r²SCAN+U, at the ground state's structure run on Li2CaO2 (P-3m1) finished: estimated depth of the Eu²⁺ 5d level below the conduction band minimum = 0.91 eV